Computed values

When L21 Co₂MnSi is calculated with phonons alone in PBEsol, with the spins held in order, at 300 K, the intrinsic (phonon-limited) resistivity ρ at 300 K is 10.57 uOhm cm and the phonon-limited electron mean free path at 300 K is 12.8 nm. In the lab, Co2MnSi (Fm-3m) shows a resistivity of 21.7 μΩ cm (full-Heusler, 300 K, given as conductivity).
We ran phonons alone in PBEsol, with the spins held in order, at 300 K on L10 NiPd (P4/mmm) and found that its intrinsic (phonon-limited) resistivity ρ at 300 K is 2.86 uOhm cm and its phonon-limited electron mean free path at 300 K is 49.9 nm.